compound; space group; case; theory; remark; result
magnesium dititanate; C2/c; Sc(Ti) defect, on 1 of 12 sublattice sites; HSE06; -; "lattice constant a 10.04 Å; lattice constant b 5.124 Å; lattice constant c 7.044 Å; mean distance from the doped site to its 5 nearest neighbours 2.066 Å; change in volume per atom 1.648 %"
Ti₃Mo; Imma; -; EAM (force field); "doubtful; without LO-TO splitting"; top optical phonon 314 cm-1